## ScYTi2O6 [R32], at 4.5 GPa
PBEsol results
cell length a: 5.425 Å
unit-cell edge length c: 12.65 Å
mass density: 5.030 g/cm^3
mean nearest-neighbor separation: 2.003 Å

## PtCu3 [Pm-3m], at 2.5 GPa
revTPSS results
remark: doubtful
average DOS within approximately ±0.2 eV of the Fermi level: 0.457 states/eV per atom
mean Fermi velocity ⟨vF⟩: 5.235 10⁵ m/s